DFT results

## gallium zinc oxide (amorphous, 2 Ga per 1 Zn), O atom (bonded to 2 Ga and 2 Zn; 3.70 Å from the defect) at an O vacancy holding one H (charge -1; as H on metal; the missing O was bonded to 2 Ga and 1 Zn; nearest metals Ga at 1.6 Å, Zn at 1.8 Å, Ga at 3.1 Å, Zn at 3.4 Å and Ga at 3.5 Å)
HSE06 on r2SCAN geometries results
remark: such values missed their lab check; a learned potential made the glass; metals trap two of the electrons
¹⁷O quadrupolar coupling constant C_Q: -2.63 MHz

## amorphous In-Ga oxide (In:Ga = 2:1), O atom (bonded to 4 In at 2.16 to 2.30 Å), defect-free, quenched sample 6
LAK on r2SCAN geometries results
remark: such values missed their lab check; a learned potential made the glass
¹⁷O quadrupolar coupling constant C_Q: 4.00 MHz

## amorphous In-Ga oxide (In:Ga = 1:2), O atom (bonded to 1 In and 2 Ga at 1.84 to 2.22 Å), defect-free, quenched sample 6
r2SCAN with semicore states results
remark: such values missed their lab check; a learned potential made the glass
¹⁷O quadrupolar coupling constant C_Q: 4.67 MHz

## gallium zinc oxide (amorphous, 5 Ga per 1 Zn), O atom (bonded to 3 Ga; 3.03 Å from the defect) at an O vacancy (charge +2; the missing O was bonded to 3 Ga; nearest metals Ga at 2.0 Å, Ga at 2.1 Å, Ga at 2.7 Å, Ga at 2.9 Å and Ga at 3.3 Å)
HSE06 on r2SCAN geometries results
remark: such values missed their lab check; a learned potential made the glass; includes a lasting rearrangement of the glass
¹⁷O quadrupolar coupling constant C_Q: 5.37 MHz

## indium zinc oxide (amorphous, 1 In per 1 Zn), O atom (bonded to 3 In and 1 Zn; 3.80 Å from the defect) at interstitial H (charge -1; as H on metal; nearest metals In at 1.8 Å, Zn at 2.6 Å, In at 3.1 Å, Zn at 3.1 Å and Zn at 3.1 Å)
DFT (r2SCAN) results
remark: such values missed their lab check; a learned potential made the glass; usually not the lowest form at this charge; the sign means little, as η is near 1
¹⁷O quadrupolar coupling constant C_Q: 1.46 MHz
asymmetry parameter η of the electric field gradient tensor: 0.99

## amorphous mixed oxide of indium, gallium and zinc in the atomic proportions 1:3:6, O atom (bonded to 2 In and 1 Zn; to 2 In, 1 Ga and 1 Zn without the defect; 2.80 Å from the defect) at an O vacancy (charge +2; the missing O was bonded to 3 In and 1 Zn; nearest metals Zn at 2.4 Å, In at 2.4 Å, In at 2.5 Å, In at 2.7 Å and In at 2.9 Å)
DFT (r2SCAN) results
remark: such values missed their lab check; a learned potential made the glass; includes a lasting rearrangement of the glass
¹⁷O quadrupolar coupling constant C_Q: 3.64 MHz
asymmetry parameter η of the electric field gradient tensor: 0.06

## amorphous In-Ga oxide (In:Ga = 3:1), O atom (bonded to 2 In and 1 Ga; 2.50 Å from the defect) at interstitial H (charge -1; as a hydroxyl; nearest metals In at 2.5 Å, Ga at 2.7 Å, In at 2.8 Å, In at 2.8 Å and In at 3.1 Å)
HSE06 on r2SCAN geometries results
remark: such values missed their lab check; a learned potential made the glass; metals trap two of the electrons, and in HSE06 such forms are almost never as stable as charge +1
¹⁷O quadrupolar coupling constant C_Q: 4.34 MHz

## amorphous Ga-Zn oxide (Ga:Zn = 1:5), O atom (bonded to 1 Ga and 3 Zn at 1.93 to 2.07 Å), defect-free, quenched sample 6
r2SCAN with semicore states results
remark: such values missed their lab check; a learned potential made the glass
¹⁷O quadrupolar coupling constant C_Q: 2.42 MHz

## indium gallium oxide (amorphous, 1 In per 5 Ga), O atom (bonded to 1 In and 2 Ga; 3.83 Å from the defect) at interstitial H (charge -1; as a hydroxyl; nearest metals Ga at 2.2 Å, Ga at 2.3 Å, Ga at 2.3 Å, Ga at 2.6 Å and Ga at 2.7 Å)
LAK on r2SCAN geometries results
remark: such values missed their lab check; a learned potential made the glass; metals trap two of the electrons, and in HSE06 such forms are almost never as stable as charge +1; includes a lasting rearrangement of the glass
¹⁷O quadrupolar coupling constant C_Q: 5.31 MHz

## amorphous mixed oxide of indium, gallium and zinc in the atomic proportions 3:1:1, O atom (bonded to 1 In, 1 Ga and 2 Zn; 3.15 Å from the defect) at an O vacancy with one H 3.4 Å away (charge -1; as H on metal; the missing O was bonded to 2 In, 1 Ga and 1 Zn; the metals nearest to the vacant site are In at 1.9 Å, In at 1.9 Å, In at 2.5 Å, Zn at 2.5 Å and Ga at 3.3 Å)
DFT (r2SCAN) results
remark: such values missed their lab check; a learned potential made the glass; metals trap two of the electrons, and in HSE06 such forms are almost never as stable as charge +1
¹⁷O quadrupolar coupling constant C_Q: 2.46 MHz
asymmetry parameter η of the electric field gradient tensor: 0.27

## amorphous mixed oxide of indium, gallium and zinc in the atomic proportions 5:1:6, O atom (bonded to 1 In and 2 Zn; 2.74 Å from the defect) at an O vacancy holding one H (charge -1; as H on metal; the missing O was bonded to 4 In; nearest metals In at 1.5 Å, In at 2.1 Å, In at 2.2 Å, In at 2.5 Å and Zn at 3.7 Å)
LAK on r2SCAN geometries results
remark: such values missed their lab check; a learned potential made the glass; it may ionize in a larger cell; metals trap two of the electrons, and in HSE06 such forms are almost never as stable as charge +1
¹⁷O quadrupolar coupling constant C_Q: -5.82 MHz

## indium zinc oxide (amorphous, 1 In per 2 Zn), O atom (bonded to 1 In and 2 Zn at 1.92 to 2.08 Å), no defects, quench #4
r2SCAN with semicore states results
remark: such values missed their lab check; a learned potential made the glass
¹⁷O quadrupolar coupling constant C_Q: 4.56 MHz

## amorphous mixed oxide of indium, gallium and zinc in the atomic proportions 3:2:1, O atom (bonded to 2 In, 1 Ga and 1 Zn; 2.59 Å from the defect) at interstitial H (charge -1; as a hydroxyl; nearest metals Ga at 2.6 Å, In at 2.7 Å, In at 2.8 Å, In at 3.0 Å and In at 3.4 Å)
LAK on r2SCAN geometries results
remark: such values missed their lab check; a learned potential made the glass; it may ionize in a larger cell; metals trap two of the electrons, and in HSE06 such forms are almost never as stable as charge +1
¹⁷O quadrupolar coupling constant C_Q: -2.50 MHz

## amorphous InGaZnO4 cooled from the melt at 3 K/ps, O atom (bonded to 1 In and 3 Zn; 3.18 Å from the defect) at interstitial H (charge +1; as a hydroxyl; nearest metals Zn at 2.3 Å, Zn at 2.4 Å, Zn at 2.5 Å, Ga at 2.6 Å and In at 2.9 Å)
DFT (r2SCAN) results
remark: such values missed their lab check; a learned potential made the glass; includes a lasting rearrangement of the glass
¹⁷O quadrupolar coupling constant C_Q: -2.94 MHz
asymmetry parameter η of the electric field gradient tensor: 0.15

## amorphous In-Ga-Zn oxide (In:Ga:Zn = 5:1:3), O atom (bonded to 2 In and 1 Zn; to 3 In and 1 Zn without the defect; 1.62 Å from the defect) at interstitial H (charge +1; as a hydroxyl; nearest metals In at 2.5 Å, In at 2.6 Å, Zn at 2.6 Å, In at 2.7 Å and Zn at 2.7 Å)
HSE06 on r2SCAN geometries results
remark: such values missed their lab check; a learned potential made the glass
¹⁷O quadrupolar coupling constant C_Q: -2.25 MHz

## amorphous In-Ga-Zn oxide (In:Ga:Zn = 1:2:1), O atom (bonded to 2 In, 1 Ga and 1 Zn; to 1 In, 1 Ga and 1 Zn without the defect; 3.95 Å from the defect) at an O vacancy (charge +2; the missing O was bonded to 1 In, 1 Ga and 1 Zn; nearest metals Ga at 1.9 Å, Zn at 2.1 Å, In at 3.0 Å, In at 3.1 Å and In at 3.4 Å)
LAK on r2SCAN geometries results
remark: such values missed their lab check; a learned potential made the glass; the structure isn't a minimum in HSE06; includes a lasting rearrangement of the glass
¹⁷O quadrupolar coupling constant C_Q: 3.34 MHz